First-principles data

## In₂SnBi₃ (P2₁/m)
r2SCAN+rVV10 results
450 nm reflectance: 84 %
550 nm reflectance: 83 %
633 nm reflectance: 84 %
650 nm reflectance: 84 %

## Sc3CuGa3Ge2 (P-62m)
DFT-r2SCAN results
450 nm reflectance: 54 %
550 nm reflectance: 52 %
633 nm reflectance: 56 %
650 nm reflectance: 55 %

## TmCuAs₂ (P4/nmm)
DFT-r2SCAN results
450 nm reflectance: 38 %
550 nm reflectance: 45 %
633 nm reflectance: 49 %
650 nm reflectance: 49 %

## La₃Ag₂Al₇ (R-3m)
DFT-r2SCAN results
450 nm reflectance: 60 %
550 nm reflectance: 62 %
633 nm reflectance: 63 %
650 nm reflectance: 62 %

## Hf₅MnRh₄ (P4/mmm)
DFT-r2SCAN results
450 nm reflectance: 43 %
550 nm reflectance: 43 %
633 nm reflectance: 50 %
650 nm reflectance: 52 %

## HfRh₃B (Pm-3m)
DFT-r2SCAN results
450 nm reflectance: 58 %
550 nm reflectance: 43 %
633 nm reflectance: 43 %
650 nm reflectance: 44 %

## Sc₃PdSi₃ (C2/m)
DFT-r2SCAN results
450 nm reflectance: 45 %
550 nm reflectance: 46 %
633 nm reflectance: 47 %
650 nm reflectance: 47 %

## YbMnGe (P-62m)
DFT-r2SCAN results
450 nm reflectance: 47 %
550 nm reflectance: 49 %
633 nm reflectance: 48 %
650 nm reflectance: 48 %

## CoPtCu (P4/nmm)
DFT-r2SCAN results
450 nm reflectance: 63 %
550 nm reflectance: 68 %
633 nm reflectance: 68 %
650 nm reflectance: 69 %

## La₄FeBi₂ (I4/mmm)
r2SCAN+rVV10 results
450 nm reflectance: 45 %
550 nm reflectance: 40 %
633 nm reflectance: 42 %
650 nm reflectance: 42 %

## ScRhB₄ (Cmmm)
DFT-r2SCAN results
450 nm reflectance: 50 %
550 nm reflectance: 46 %
633 nm reflectance: 43 %
650 nm reflectance: 42 %

## Ta8CN7 (Fm-3m)
DFT-r2SCAN results
450 nm reflectance: 83 %
550 nm reflectance: 83 %
633 nm reflectance: 88 %
650 nm reflectance: 89 %